First-principles data

At the PBE0-D3(BJ) level, gaseous WO2Cl2 shows a W-Cl coordination bond length, from central W to ligand Cl of 2.246 Å, a W-O coordination bond length, from central W to ligand O of 1.686 Å, an intrinsic atomic orbital charge of the central W atom of 1.67 e and a central-atom W net charge from Bader charge analysis of 2.70 e.
According to ωB97X-D3(BJ), the gas-phase reaction WCl5 + Si(NH2)4 → W(NHSi(NH2)3)Cl4 + HCl (second reactant: a molecular model of an amino group; surface modeled: silicon nitride) has a W–Cl bond distance (reacting bond, first reactant) of 2.30 Å, a MBO of the reacting W–Cl bond in reactant 1 of 1.10, an atomic charge of W in the first reactant from Hirshfeld population analysis of 0.51 e, a length of the reacting H–N bond in the second reactant of 1.01 Å and a second-reactant Mayer bond order for the H–N bond that undergoes reaction of 0.95.
At the ωB97X-D3(BJ) level, the homogeneous gas reaction WO2Cl2 + CH3 → WO2Cl + CH3Cl (abstraction route) shows a W–Cl bond distance (reacting bond, first reactant) of 2.25 Å, a MBO of the reacting W–Cl bond in reactant 1 of 1.09 and an atomic charge of W in the first reactant from Hirshfeld population analysis of 0.78 e.
According to ωB97X-D3(BJ), the gas-phase protolysis WF6 + HCl → WClF5 + HF has an interatomic distance R(W-Cl) of the newly created bond in the first product of 2.26 Å, a Mayer bond order of the new W-Cl bond in the first product of 1.21, a partial atomic charge (Hirshfeld) on W in product 1 of 0.91 e, a H-F bond length in the second product (bond formed by the reaction) of 0.93 Å and a H-F Mayer BO (bond formed, product 2) of 0.97.